Calculated properties

Task: estimate the r2SCAN result for Mo2InGaO8 (space group Imm2).
Answer: electronic density of states near the Fermi level (within about 0.4 eV) 0.238 states/eV per atom, spin polarisation of the electronic states near the Fermi level 79.08 %, Γ-point frequency of the computational cell's topmost phonon branch 742.3 cm^-1, maximum local spin moment 0.897 Bohr magnetons and excess enthalpy over a mechanical mixture of I41md MoGaO4 and I41md MoInO4 14.43 meV per atom

Task: estimate the AM05 result for Y2NO (space group C2/m).
Answer: electronic density of states near the Fermi level (within about 0.4 eV) 0.255 states/eV per atom

Task: estimate the TM result for TiNb2N3 (space group P63mc).
Answer: electronic density of states near the Fermi level (within about 0.4 eV) 0.596 states/eV per atom

Q: What does HSE06 give for Ga2AlBi3 (space group Pmm2)?
A: The electronic density of states near the Fermi level (within about 0.4 eV) is 0.050 states/eV per atom.

Task: estimate the HSE12s result for Sc2ZrIn (space group P4/mmm).
Answer: electronic density of states near the Fermi level (within about 0.4 eV) 0.730 states/eV per atom

Task: estimate the r2SCAN result for SrWO3 (space group Pm-3m).
Answer: electronic density of states near the Fermi level (within about 0.4 eV) 0.331 states/eV per atom and Γ-point frequency of the computational cell's topmost phonon branch 722.8 cm^-1

Task: estimate the optB88-vdW result for VMnAs (space group P4/nmm).
Answer: electronic density of states near the Fermi level (within about 0.4 eV) 0.693 states/eV per atom and maximum local spin moment 3.309 Bohr magnetons

Task: estimate the LDA result for Pt4InGa3Ge4 (space group P-43m).
Answer: electronic density of states near the Fermi level (within about 0.4 eV) 0.324 states/eV per atom

Task: estimate the HSE06 result for ZrNbAlGa3 (space group R3m).
Answer: electronic density of states near the Fermi level (within about 0.4 eV) 0.316 states/eV per atom, modulus of rigidity (Hill average) 84.40 GPa, VRH Young's modulus 209.8 GPa, Γ-point frequency of the computational cell's topmost phonon branch 421.0 cm^-1, excess enthalpy over a mechanical mixture of F-43m ZrNbAl4 and F-43m ZrNbGa4 -26.55 meV per atom and isotropic Poisson ratio (VRH) 0.243

Q: What does HSE06 give for Mn2Ru4Al3In3 (space group I4/mmm) (on the lattice of Mn2Fe4Al3In3)?
A: The electronic density of states near the Fermi level (within about 0.4 eV) is 0.445 states/eV per atom, the spin polarisation of the electronic states near the Fermi level is -34.99 % and the maximum local spin moment is 4.403 Bohr magnetons.

Task: estimate the r2SCAN result for NiPdAu2In8 (space group I4/mmm).
Answer: electronic density of states near the Fermi level (within about 0.4 eV) 0.350 states/eV per atom

Q: What does HISS give for Pd2Si (palladium silicide) (space group P4/nmm)?
A: The electronic density of states near the Fermi level (within about 0.4 eV) is 0.103 states/eV per atom.